| Compound | Symmetry | System | Theory | Remark | Result |
|---|---|---|---|---|---|
| Zr$_{2}$N$_{2}$Te | P6$_{3}$/mmc, No. 194 | As dopant on a Te site, substitution level 1/6 | DFT-PBEsol | - | substitutional energy 0.6 eV |
| Ba2MgAu | R3m | (11-20) surface, 9.5 Å film | HISS | - | electronic density of states near the Fermi level (within about 0.2 eV) 0.753 states/eV per atom |
| Co$_{2}$BiO$_{6}$ | P-31m, No. 162 | - | DFT-PBEsol | - | net magnetic moment μ 0.2 μB per atom |
| TaNb$_{4}$Ti$_{2}$C$_{7}$ | R-3m, No. 166 | - | r2SCAN+rVV10+SOC | - | electronic density of states near the Fermi level (within about 0.4 eV) 0.305 states/eV per atom |
| Mg2Sc6N | Fm-3m | (111) surface, 20.9 Å film | DFT-HSE06 | - | work function Φ 4.0 eV |
| Sn2Ge3 | Cm | - | DFT-r2SCAN | - | electronic density of states near the Fermi level (within about 0.4 eV) 0.072 states/eV per atom |
| CrRu$_{3}$ | P6$_{3}$/mmc, No. 194 | - | LDA+SOC | - | electronic density of states near the Fermi level (within about 0.2 eV) 1.048 states/eV per atom |
| La$_{2}$RhPtZn$_{4}$ | Amm2, No. 38 | neutral La vacancy (13-fold site), 32-atom cell, μ$_{i}$ = μ$_{i}$(pure element) | r2SCAN+SOC | doubtful: it includes the strain energy of another functional's geometry | E$_{f}$ 3.2 eV |
| CsClF$_{6}$ (11-20) surface | R-3, No. 148 | film 7.9 angstroms in thickness | DFT-r2SCAN | - | surface energy γ 0.1 J/m^2 |
| TiWMn$_{4}$ | F-43m, No. 216 | - | HISS | - | electronic density of states near the Fermi level (within about 0.4 eV) 0.654 states/eV per atom |
| MgZr$_{2}$As$_{2}$ (1 0 1) surface | P4/mbm, No. 127 | film 12.8 angstroms in thickness | DFT-HSE06 | - | electronic density of states near the Fermi level (within about 0.2 eV) 0.299 states/eV per atom |
| In$_{2}$GaTe$_{2}$Se | I4mm, No. 107 | neutral Te vacancy (next to 1 Ga and 5 In), simulation box of 30 atoms | SCAN | - | electronic density of states near the Fermi level (within about 0.4 eV) 0.318 states/eV per atom |